compound & space group & case & functional & result \\
\hline
rhombohedral Sb & R-3m & +1% uniaxial strain along [11-20] & DFT (PBE) & E_strain 0.627 meV per atom; tension-positive uniaxial stress 0.612 GPa \\
phosphorus & - & nanosheet, under an in-plane biaxial strain of -1.6% & DFT (PBE) & E_strain 5.285 meV per atom; average in-plane stress σ2D (+ tensile, − compressive) -1.407 N/m \\
ordered Sn₀.₂₅Ge₀.₆₂₅Si₀.₁₂₅ & P3m1, No. 156 & uniaxially strained by +2.25% along [0001], zero transverse strain & DFT-LDA & E_strain 5.231 meV per atom; tension-positive uniaxial stress 3.076 GPa \\
zinc-blende BeSe & F-43m & +1.5% shear strain between [110] and [001] & GFN1-xTB (tight binding) & E_strain 1.049 meV per atom; σ_shear 1.316 GPa \\